Calculated properties

crystal & system & functional & remark & isotropic ⁷⁵As hyperfine coupling a [MHz] & axial ⁷⁵As hyperfine coupling b (A∥ = a + 2b) [MHz] \\
\hline
cubic GaAs & Ga-on-As antisite defect neighboring a Ga-on-As antisite defect (Ga$_\text{As}$–Ga$_\text{As}$), charge 0, spin 1, about Cs symmetry, nucleus: As with 4 Ga at 2.45 to 2.47 Å, 3.98 Å from the atom with the most spin & PBEsol on HSE06 geometries & the ground state is unsure; not a gapped ground state in this method; the isotropic part lacks core polarization; in a test radical the isotropic part was over 25% off the all-electron value & 10.8 & 9.06 \\